Computed values

compound; space group; theory; remark; result
KNa₅O₂S; Cm; LDA; doubtful; harmonic average of the effective mass of holes over crystal directions 6.128 m_0
HfSi₂GeO₈; Cmm2; LDA; -; harmonic average of the effective mass of holes over crystal directions 1.657 m_0
InGeBiS; P3m1; r2SCAN+D3(BJ); -; harmonic average of the effective mass of holes over crystal directions 0.301 m_0
MgZn₅Te₆; Pmm2; r2SCAN; -; harmonic average of the effective mass of holes over crystal directions 0.259 m_0
Zn₂ZrO₄; Pbam; LDA; -; harmonic average of the effective mass of holes over crystal directions 1.462 m_0
CdAlInO₄; Imma; mBEEF; doubtful; harmonic average of the effective mass of holes over crystal directions 1.452 m_0
Li2MgCl2Br2; Cmmm; PBEsol; doubtful; harmonic average of the effective mass of holes over crystal directions 0.844 m_0
ZnSc₄P₄S; R3m; optB86b-vdW; -; harmonic average of the effective mass of holes over crystal directions 2.450 m_0
B₃PAsSb; Cm; PBEsol; -; "harmonic average of the effective mass of holes over crystal directions 0.252 m_0; Hill-averaged shear modulus GH 118.9 GPa; VRH-averaged elastic modulus E 275.9 GPa; Poisson's ratio (Voigt–Reuss–Hill average) 0.161; HV (empirical estimate) 17.95 GPa"
NaK₂Rb₂F₅; C2/m; PBEsol; doubtful; harmonic average of the effective mass of holes over crystal directions 2.779 m_0
NaGaIn2Cl6; R-3; rev-vdW-DF2; doubtful; harmonic average of the effective mass of holes over crystal directions 1.298 m_0
CdZn₂HgSTe₃; Amm2; r2SCAN; -; "harmonic average of the effective mass of holes over crystal directions 0.172 m_0; highest zone-center phonon frequency of the computed cell 250.4 cm-1; mixing energy relative to CdHg₃STe₃ and CdZn₃STe₃ in the Amm2 structure 12.39 meV per atom"
Al₆PAs₄Sb; P3m1; mTASK; -; harmonic average of the effective mass of holes over crystal directions 0.306 m_0
RaSrSeTe; R3m; SCAN+rVV10; -; harmonic average of the effective mass of holes over crystal directions 0.481 m_0
ZrTi₂Se₃H₃I₃; Cm; rVV10; -; "harmonic average of the effective mass of holes over crystal directions 1.362 m_0; Hill-averaged shear modulus GH 22.21 GPa; VRH-averaged elastic modulus E 56.85 GPa; highest zone-center phonon frequency of the computed cell 1020 cm-1; mixing energy relative to ZrSeHI and TiSeHI in the R3m structure 8.937 meV per atom; Poisson's ratio (Voigt–Reuss–Hill average) 0.280"
Na₂RuI₆; R3̄; HSE06; -; "harmonic average of the effective mass of holes over crystal directions 0.500 m_0; maximum local spin moment 1.769 μ_B"
Sr₂SH₂; I4/mmm; LDA; doubtful; harmonic average of the effective mass of holes over crystal directions 1.242 m_0
KNaH₄N₂; Pm; PBEsol; doubtful; harmonic average of the effective mass of holes over crystal directions 2.355 m_0
Al₃BN₂P₂; Cm; optB88-vdW; -; harmonic average of the effective mass of holes over crystal directions 0.408 m_0
MgPb₂SnTe₄; C2/m; r2SCAN; -; harmonic average of the effective mass of holes over crystal directions 0.150 m_0
FrCdICl₂; P4/mmm; HSE06; -; harmonic average of the effective mass of holes over crystal directions 0.725 m_0
Pb2Hg2Zn3Te7; R3m; PBEsol; -; harmonic average of the effective mass of holes over crystal directions 0.454 m_0
MgSrNF; R3m; r2SCAN; doubtful; harmonic average of the effective mass of holes over crystal directions 1.150 m_0
RbAuS2; P4/mbm; r2SCAN; doubtful; harmonic average of the effective mass of holes over crystal directions 1.002 m_0
PbZn₃Se₂Te₂; Pm; BEEF-vdW; doubtful; harmonic average of the effective mass of holes over crystal directions 0.573 m_0
Al₅NPAs₃; Cm; r2SCAN+D3(BJ)-ATM; -; harmonic average of the effective mass of holes over crystal directions 0.429 m_0
In₂B₃N₅; I4̄m2; r2SCAN+D4; doubtful; harmonic average of the effective mass of holes over crystal directions 0.512 m_0
PbMgSnTe3; Imm2; MVS; doubtful; harmonic average of the effective mass of holes over crystal directions 0.254 m_0
LiCaSeCl; R3m; HSE06; doubtful; harmonic average of the effective mass of holes over crystal directions 2.423 m_0
LiCaP; P6₃/mmc; M11-L; -; harmonic average of the effective mass of holes over crystal directions 0.404 m_0
scandium orthotantalate; Cmc2₁; r2SCAN; doubtful; harmonic average of the effective mass of holes over crystal directions 1.995 m_0
sodium aluminum iodide; I4̄; PBEsol; doubtful; harmonic average of the effective mass of holes over crystal directions 2.265 m_0